DFT results

DFT (PBE) predicts that strontium sulfite (SrSO3) in P2_1/m, monoclinic has a mean interatomic distance between strontium and its 9 nearest neighbouring atoms of 2.736 Å.